| Crystal | System | Method | Remark | 29Si isotropic hyperfine interaction at the main spin-bearing atom, charge state -1 [MHz] |
|---|---|---|---|---|
| O vacancy beside 2 La dopants that replace 2 Hf near the m-HfO2(001)/amorphous SiO2 interface | 0.2 Å from interface 1 in m-HfO2 | HSE06 hybrid DFT | one site in one model; this method missed its lab check | -604.7 |